Calculated properties

reaction Rh(MeCp)(chd)* → Rh(MeCp)* + chd* on Rh(111) precovered with 7.6 O per nm², 1.57 nm² cell, chd: 1,3-cyclohexadiene / r2SCAN+rVV10//rev-vdW-DF2 (remark: the same calculation in rev-vdW-DF2 missed its lab check on clean surfaces' barriers; includes a transfer of charge that depends on the cell, and is probably overstated; the layer has a lower arrangement that the search missed; the search may have missed a lower arrangement of the layer; DFT didn't follow the whole path; the slab's lower magnetic state isn't used) / E_TS − E_IS, with the adsorbed reactant as initial state 0.68 eV